Simulation summary

* rhombohedral ZrLi6KO6 (No. 166): r2SCAN net spin moment 0.07 μB per atom
* tetragonal Mg4LaGe2 (No. 136): r2SCAN D(EF) 0.29 per eV per atom